When a single Ir adatom at a close-packed step of fcc Co(100) is calculated with r²SCAN+rVV10 (remark: this method missed its lab check on barriers; the adatom is metastable, as it's lower once it enters or rearranges the surface), the Ea for hopping on the upper terrace is 1.074 eV, the migration barrier along the step bottom, by hopping is 0.499 eV, the step-down diffusion barrier via the hopping mechanism, relative to the upper-edge site is 1.479 eV, the EES (hopping), descent saddle relative to terrace saddle is 0.370 eV, the interlayer diffusion barrier by the exchange (push-out) mechanism, from the upper step edge is 0.721 eV and the step-edge (Ehrlich–Schwoebel) barrier for interlayer exchange, descent saddle minus terrace saddle is -0.388 eV. We ran DFT (PBEsol) on a single Al atom adsorbed at a close-packed step of Mo(110) (remark: the same calculation in r2SCAN+rVV10 missed its lab check on barriers) and found that its Ea for hopping on the upper terrace is 0.481 eV, its migration barrier along the step bottom, by hopping is 0.470 eV, its step-down diffusion barrier via the hopping mechanism, relative to the upper-edge site is 0.976 eV, its EES (hopping), descent saddle relative to terrace saddle is 0.663 eV, its interlayer diffusion barrier by the exchange (push-out) mechanism, from the upper step edge is 1.057 eV and its step-edge (Ehrlich–Schwoebel) barrier for interlayer exchange, descent saddle minus terrace saddle is 0.744 eV. When a lone Ru adatom at a B step of Ru(0001) whose edge carries Sn in every third site, the step having a triangular microfacet is calculated with r²SCAN+rVV10 (remark: this method missed its lab check on barriers; the program warned about an electronic state; functionals disagree on its spin; the slab's magnetism may be an artefact; the added element's arrangement is assumed), the Ea for hopping on the upper terrace is 0.646 eV, the migration barrier along the step bottom, by hopping is 1.112 eV, the step-down diffusion barrier via the hopping mechanism, relative to the upper-edge site is 0.759 eV, the EES (hopping), descent saddle relative to terrace saddle is 0.489 eV, the interlayer diffusion barrier by the exchange (push-out) mechanism, from the upper step edge is 0.372 eV and the step-edge (Ehrlich–Schwoebel) barrier for interlayer exchange, descent saddle minus terrace saddle is 0.102 eV. When a single Ir adatom at a B-type step on Ir(111) with 50% Bi in the edge row, at every other site is calculated with DFT (PBEsol) (remark: the same calculation in r2SCAN+rVV10 missed its lab check on barriers; the adatom is metastable, as it's lower once it enters or rearranges the surface; it may sink or react before it hops; the added element's arrangement is assumed), the Ea for hopping on the upper terrace is 0.312 eV, the migration barrier along the step bottom, by hopping is 1.214 eV, the step-down diffusion barrier via the hopping mechanism, relative to the upper-edge site is 1.586 eV, the EES (hopping), descent saddle relative to terrace saddle is 1.163 eV, the interlayer diffusion barrier by the exchange (push-out) mechanism, from the upper step edge is 0.575 eV and the step-edge (Ehrlich–Schwoebel) barrier for interlayer exchange, descent saddle minus terrace saddle is 0.152 eV. We ran DFT (PBEsol) on a single Cu adatom at an Mn-substituted close-packed step of Cu(100), with every second edge atom replaced by Mn (remark: the same calculation in r2SCAN+rVV10 missed its lab check on barriers; the added element's arrangement is assumed) and found that its Ea for hopping on the upper terrace is 0.643 eV, its migration barrier along the step bottom, by hopping is 0.412 eV, its step-down diffusion barrier via the hopping mechanism, relative to the upper-edge site is 0.827 eV, its EES (hopping), descent saddle relative to terrace saddle is 0.189 eV, its interlayer diffusion barrier by the exchange (push-out) mechanism, from the upper step edge is 0.501 eV and its step-edge (Ehrlich–Schwoebel) barrier for interlayer exchange, descent saddle minus terrace saddle is -0.137 eV. When a single Cu atom adsorbed at a close-packed step of Ta(110) is calculated with RPBE (remark: the same calculation in r2SCAN+rVV10 missed its lab check on barriers), the Ea for hopping on the upper terrace is 0.295 eV, the migration barrier along the step bottom, by hopping is 0.312 eV, the step-down diffusion barrier via the hopping mechanism, relative to the upper-edge site is 0.494 eV, the EES (hopping), descent saddle relative to terrace saddle is 0.339 eV, the interlayer diffusion barrier by the exchange (push-out) mechanism, from the upper step edge is 1.026 eV and the step-edge (Ehrlich–Schwoebel) barrier for interlayer exchange, descent saddle minus terrace saddle is 0.870 eV. When a single Ru adatom at an A step (with a square microfacet) of Pt(111) is calculated with DFT (PBEsol) (remark: the same calculation in r2SCAN+rVV10 missed its lab check on barriers; the adatom is metastable, as it's lower once it enters or rearranges the surface), the Ea for hopping on the upper terrace is 0.193 eV, the migration barrier along the step bottom, by hopping is 1.020 eV, the step-down diffusion barrier via the hopping mechanism, relative to the upper-edge site is 0.640 eV, the EES (hopping), descent saddle relative to terrace saddle is 0.190 eV, the interlayer diffusion barrier by the exchange (push-out) mechanism, from the upper step edge is 0.141 eV and the step-edge (Ehrlich–Schwoebel) barrier for interlayer exchange, descent saddle minus terrace saddle is -0.309 eV. When a single Rh adatom at an A-type step on Rh(111) with Zn in every other edge site is calculated with DFT (PBEsol) (remark: the same calculation in r2SCAN+rVV10 missed its lab check on barriers; the added element's arrangement is assumed), the Ea for hopping on the upper terrace is 0.152 eV, the migration barrier along the step bottom, by hopping is 0.883 eV, the step-down diffusion barrier via the hopping mechanism, relative to the upper-edge site is 1.070 eV, the EES (hopping), descent saddle relative to terrace saddle is 0.870 eV, the interlayer diffusion barrier by the exchange (push-out) mechanism, from the upper step edge is 0.221 eV and the step-edge (Ehrlich–Schwoebel) barrier for interlayer exchange, descent saddle minus terrace saddle is 0.021 eV. When the isolated Au adatom on Ni(111) at an A step (square microfacet) is calculated with RPBE (remark: the same calculation in r2SCAN+rVV10 missed its lab check on barriers), the Ea for hopping on the upper terrace is 0.072 eV, the migration barrier along the step bottom, by hopping is 0.256 eV, the step-down diffusion barrier via the hopping mechanism, relative to the upper-edge site is 0.300 eV, the EES (hopping), descent saddle relative to terrace saddle is 0.141 eV, the interlayer diffusion barrier by the exchange (push-out) mechanism, from the upper step edge is 0.593 eV and the step-edge (Ehrlich–Schwoebel) barrier for interlayer exchange, descent saddle minus terrace saddle is 0.434 eV. When a single Ag adatom at a close-packed step of Ag(100) is calculated with r²SCAN+rVV10 (remark: this method missed its lab check on barriers), the Ea for hopping on the upper terrace is 0.514 eV, the migration barrier along the step bottom, by hopping is 0.316 eV, the step-down diffusion barrier via the hopping mechanism, relative to the upper-edge site is 0.716 eV, the EES (hopping), descent saddle relative to terrace saddle is 0.267 eV, the interlayer diffusion barrier by the exchange (push-out) mechanism, from the upper step edge is 0.509 eV and the step-edge (Ehrlich–Schwoebel) barrier for interlayer exchange, descent saddle minus terrace saddle is 0.060 eV. When a single Cu atom adsorbed at a close-packed step of Al(100) is calculated with r²SCAN+rVV10 (remark: this method missed its lab check on barriers), the Ea for hopping on the upper terrace is 1.046 eV, the migration barrier along the step bottom, by hopping is 0.661 eV, the step-down diffusion barrier via the hopping mechanism, relative to the upper-edge site is 1.211 eV, the EES (hopping), descent saddle relative to terrace saddle is 0.140 eV, the interlayer diffusion barrier by the exchange (push-out) mechanism, from the upper step edge is 0.637 eV and the step-edge (Ehrlich–Schwoebel) barrier for interlayer exchange, descent saddle minus terrace saddle is -0.435 eV. We ran DFT (PBEsol) on one adsorbed tungsten atom at a step with a triangular microfacet (B type) on the (111) surface of gold (remark: the same calculation in r2SCAN+rVV10 missed its lab check on barriers; it may sink or react before it hops) and found that its Ea for hopping on the upper terrace is 0.137 eV.